Computed values

HSE06 ΔSCF on r²SCAN+rVV10 geometries predicts that a surface Al atom (bonded to 5 O; 1.5 Å below the adsorbate-free surface's top heavy atom) beside intact adsorbed hexafluoroacetylacetone (enol) on bare alpha-Al<sub>2</sub>O<sub>3</sub> (0001) (adsorbed at a surface density of 0.73 × 10¹⁴ per cm²) (remark: its lab check passed, but had no case like this; its calibration, in a metal, may not carry over; at best metastable, as a reacted form is lower; a bond of the surface opens) has an Al 2p3/2 binding energy (referenced to the vacuum level of the adsorbate-free surface, calibrated to one measured line) of 78.88 eV. r²SCAN ΔSCF on r²SCAN+rVV10 geometries predicts that a surface Al atom (bonded to 6 Ni and 4 Al, and to O of the adsorbate; 0.1 Å above the adsorbate-free surface's top heavy atom; one of 2 alike) beside adsorbed atomic O on bare NiAl(110) (coverage 1.08 per nm²) (remark: its lab check passed, but had no case like this; its calibration, in a metal, may not carry over) has a BE(Al 2p3/2) relative to the Fermi edge with single-line experimental calibration of 72.74 eV.